Calculated properties

With PBEsol, we obtain for a neutral Al vacancy (site 1 of 3) in Al2O3 (aluminium oxide) (space group R-3, No. 148) (supercell of 70 atoms) a mean outward shift of the defect site's first shell of neighbours of 0.149 Å and a largest shift of a host atom of 0.156 Å. Calculations on a neutral Zn vacancy in CdZnO2 (space group Pmn21, No. 31) (supercell of 32 atoms) with PBEsol yield a mean outward shift of the defect site's first shell of neighbours of 0.237 Å and a largest shift of a host atom of 0.316 Å. Calculations on a neutral W vacancy (site 1 of 3) in W3MoS4Se4 (space group Pmm2, No. 25) (supercell of 24 atoms) with rev-vdW-DF2 yield a mean outward shift of the defect site's first shell of neighbours of 0.032 Å and a largest shift of a host atom of 0.068 Å. Calculations on a neutral Fe-on-Zr antisite in Zr2Fe (space group I4/mcm) (24-atom cell) with PBEsol yield a mean outward shift of the defect site's first shell of neighbours of -0.076 Å and a largest shift of a host atom of 0.227 Å. With PBE+D3(BJ), we obtain for a neutral Se vacancy (site 1 of 2) in In4TeSe2S (space group P3m1, No. 156) (supercell of 32 atoms) a mean outward shift of the defect site's first shell of neighbours of -0.264 Å and a largest shift of a host atom of 0.267 Å. With rVV10, we obtain for a neutral Pt vacancy in PtPdSe4 (space group P2/m, No. 10) (supercell of 24 atoms) (remark: doubtful: the cell, or its vacuum, may be too small for this result) a mean outward shift of the defect site's first shell of neighbours of 0.087 Å and a largest shift of a host atom of 0.390 Å. Calculations on neutral antisite As on the Al sublattice (next to 1 As and 3 Sb) in GaAl2Sb2As (space group P3m1, No. 156) (supercell of 24 atoms) with PBE yield a mean outward shift of the defect site's first shell of neighbours of 0.123 Å and a largest shift of a host atom of 0.166 Å. With PBE+D3(BJ), we obtain for neutral antisite Ga on the In sublattice in InGaS2 (space group R3m, No. 160) (supercell of 28 atoms) a mean outward shift of the defect site's first shell of neighbours of -0.163 Å and a largest shift of a host atom of 0.166 Å. Calculations on a neutral Ta vacancy in Ta2NbWAl12 (space group Pmmm, No. 47) (supercell of 32 atoms) with PBEsol yield a mean outward shift of the defect site's first shell of neighbours of -0.038 Å and a largest shift of a host atom of 0.157 Å. Calculations on a neutral Ga vacancy (site 3 of 3) in In2Ga3AlP6 (space group P3m1, No. 156) (supercell of 36 atoms) with PBEsol yield a mean outward shift of the defect site's first shell of neighbours of -0.136 Å and a largest shift of a host atom of 0.211 Å. Calculations on a neutral Ge vacancy (site 1 of 2) in GeSi4 (space group Cm, No. 8) (supercell of 30 atoms) with PBEsol yield a mean outward shift of the defect site's first shell of neighbours of -0.393 Å and a largest shift of a host atom of 0.645 Å. Calculations on a neutral Se vacancy (next to 3 Ga) in InGaSeTe (space group P3m1, No. 156) (supercell of 32 atoms) with PBE+D3(BJ) yield a mean outward shift of the defect site's first shell of neighbours of 0.509 Å and a largest shift of a host atom of 0.933 Å. With LDA, we obtain for a neutral Zr vacancy (next to 3 C) in Hf3Zr3C2N2 (space group P1, No. 1) (supercell of 30 atoms) a mean outward shift of the defect site's first shell of neighbours of 0.062 Å and a largest shift of a host atom of 0.070 Å. Calculations on a neutral Ba vacancy in cubic barium chloride (space group Fm-3m, No. 225) (supercell of 24 atoms) with PBE yield a mean outward shift of the defect site's first shell of neighbours of 0.091 Å and a largest shift of a host atom of 0.091 Å. Calculations on a neutral Ba-on-Sr antisite in BaSr2Hf3O9 (space group P4/mmm) (30-atom cell) with PBEsol yield a mean outward shift of the defect site's first shell of neighbours of 0.023 Å and a largest shift of a host atom of 0.038 Å. With PBEsol, we obtain for a neutral O vacancy (next to 2 Nb) in Ba2FeNbO6 (BFN) (space group P4/mmm, No. 123) (supercell of 30 atoms) (remark: not the ground state) a mean outward shift of the defect site's first shell of neighbours of 0.143 Å and a largest shift of a host atom of 0.278 Å. Calculations on a neutral Ge-on-C antisite in Si2CGe (space group R3m) (28-atom cell) with LDA yield a mean outward shift of the defect site's first shell of neighbours of 0.346 Å and a largest shift of a host atom of 0.430 Å. Calculations on a neutral O vacancy (site 3 of 4) in W2ReO9 (space group Cmmm, No. 65) (supercell of 24 atoms) with PBEsol yield a mean outward shift of the defect site's first shell of neighbours of 0.082 Å and a largest shift of a host atom of 0.196 Å. Calculations on a neutral Bi vacancy in GeBi2Te4 (space group R-3m, No. 166) (supercell of 28 atoms) with rev-vdW-DF2 yield a mean outward shift of the defect site's first shell of neighbours of -0.039 Å and a largest shift of a host atom of 0.253 Å. With PBEsol, we obtain for a neutral Zn vacancy in HgZnTe2 (space group R3m, No. 160) (supercell of 28 atoms) a mean outward shift of the defect site's first shell of neighbours of -0.149 Å and a largest shift of a host atom of 0.357 Å. With r2SCAN, we obtain for a neutral P vacancy in enargite-type copper selenophosphate (supercell of 32 atoms) a mean outward shift of the defect site's first shell of neighbours of -0.077 Å and a largest shift of a host atom of 0.183 Å. Calculations on a neutral Pt vacancy in SrPtGe3 (space group I4mm, No. 107) (supercell of 25 atoms) with PBEsol yield a mean outward shift of the defect site's first shell of neighbours of -0.110 Å and a largest shift of a host atom of 0.141 Å. With PBEsol, we obtain for neutral antisite Sc on the Y sublattice in YSc2InN4 (space group Pmm2, No. 25) (biaxial ε_∥ = +2%, (001) plane in the ordered lattice's basis, cell size 32 atoms) a mean outward shift of the defect site's first shell of neighbours of -0.066 Å and a largest shift of a host atom of 0.081 Å. With PBEsol, we obtain for a neutral Zn vacancy (site 1 of 3) in MgZnO2 (space group P3m1, No. 156) (supercell of 36 atoms) a mean outward shift of the defect site's first shell of neighbours of 0.270 Å and a largest shift of a host atom of 0.393 Å. Calculations on a neutral Nb vacancy (site 1 of 2) in Nb2WMoSe8 (space group Pmm2, No. 25) (supercell of 24 atoms) with r2SCAN+D3(BJ) yield a mean outward shift of the defect site's first shell of neighbours of 0.054 Å and a largest shift of a host atom of 0.540 Å. Calculations on a neutral N vacancy (site 1 of 2) in β-silicon nitride (supercell of 28 atoms) with LDA yield a mean outward shift of the defect site's first shell of neighbours of -0.091 Å and a largest shift of a host atom of 0.093 Å. Calculations on a neutral Mo-on-Ta antisite in TiTaMo4 (space group Amm2) (36-atom cell) with PBE yield a mean outward shift of the defect site's first shell of neighbours of -0.015 Å and a largest shift of a host atom of 0.033 Å. With PBE+D3(BJ), we obtain for neutral antisite Ta on the W sublattice (next to 6 Se) in TaW3S4Se4 (space group P3m1, No. 156) (supercell of 36 atoms) a mean outward shift of the defect site's first shell of neighbours of 0.029 Å and a largest shift of a host atom of 0.032 Å. With r2SCAN, we obtain for a neutral O vacancy (1-fold site) in Bi2GeO5 (space group Cmc21, No. 36) (supercell of 32 atoms) a mean outward shift of the defect site's first shell of neighbours of -0.207 Å and a largest shift of a host atom of 0.223 Å. With LDA, we obtain for a neutral Al vacancy (site 3 of 5) in GaAl5P3Sb3 (space group P1, No. 1) (supercell of 24 atoms) a mean outward shift of the defect site's first shell of neighbours of -0.315 Å and a largest shift of a host atom of 0.532 Å. With PBE, we obtain for neutral antisite Si on the Sn sublattice (next to 2 Ge and 2 Si) in Sn3Si3Ge10 (space group Imm2, No. 44) (supercell of 32 atoms) a mean outward shift of the defect site's first shell of neighbours of -0.156 Å and a largest shift of a host atom of 0.164 Å. With PBEsol, we obtain for a neutral Ge vacancy in MoGeSi (space group I4mm, No. 107) (supercell of 27 atoms) a mean outward shift of the defect site's first shell of neighbours of -0.022 Å and a largest shift of a host atom of 0.183 Å.